Computed values

DFT (r2SCAN) run on Si(100)-(2×1), with one Br on each dimer atom, one impact of a neutral 50 eV Ar atom, incident at 75° from the normal, on a line that passes 1.18 Å from Br 2.1 Å above the top and 0.66 Å from Br 2.1 Å above the top, slab at 0 K, at the moment of the greatest force on the projectile (remark: not checked against measurements; one trajectory, not a mean) finished: relative potential energy (reference: substrate at rest, projectile far from the surface) = 8.23 eV
PBEsol on r2SCAN geometries run on fluorinated monoclinic HfO₂ ((-111) face) with 18.3 F per nm², after substitution of 2 F for O at 4.6 per nm², one impact of a neutral 25 eV Ar atom, θi = 0°, aimed at a spot 0.1 Å from the highest-lying Hf atom, trajectory line 1.35 Å from F lying 1.2 Å above the top and 1.67 Å from F lying 1.0 Å above the top, T = 0 K, evaluated at the force maximum on the projectile (remark: not checked against measurements; one trajectory, not a mean) finished: relative potential energy (reference: substrate at rest, projectile far from the surface) = 14.69 eV